Calculated properties

At the r²SCAN level, the (101) surface of SrRuGa in P4/nmm (7.5 Å film) shows a surface energy of 1.07 J/m².

According to r²SCAN, iodine substituting for bromine (site 2 of 3) in a sheet of AlAuBr3Cl (sublattice concentration 1/18) has a lattice constant a of 6.405 Å, a lattice constant b of 6.993 Å, a height between the outermost atoms of 3.801 Å, a mean distance from the doped site to its 2 nearest neighbours of 2.598 Å and a change in area per atom of 0.444 %.

According to TM, antimony substituting for tantalum (site 1 of 3) in tantalum sulfide Ta2S3 in P6_322 (sublattice concentration 1/24) has a density of states within about 0.4 eV of the Fermi level of 0.434 states/eV per atom.

According to SCAN, a (11-20)-oriented surface of indium gallium aluminum arsenide InGaAlAs3 in P3m1 (8.2 Å thick film) (remark: doubtful: it includes the strain energy of another functional's geometry) has a surface energy of 0.65 J/m².